DFT results

Compound	Space group	Case	Method	ΔHf [eV/atom]	experimental value
LaFe4Si2	Cmmm	-	r2SCAN	-0.30	-
Ni₂CoB	Pnma	-	r2SCAN	-0.16	-
Al₄Ti₂C₅	R3̄m	-	r2SCAN	-0.42	-
Mo₂N (dimolybdenum nitride)	P6₃/mmc	non-spin-polarized	r2SCAN	-0.34	Mo2N (phase not stated): formation enthalpy -19.5 kcal/mol (298.15 K, combustion calorimetry)
VMn₂Ge	Fm3̄m	-	r2SCAN	-0.25	-
Hf₃B	P6₃/mcm	-	r2SCAN	-0.23	-
WBi₂O₇	Pc	-	r²SCAN+rVV10	-1.60	-
CaBi2ZrS6	R-3m	-	r2SCAN	-1.11	-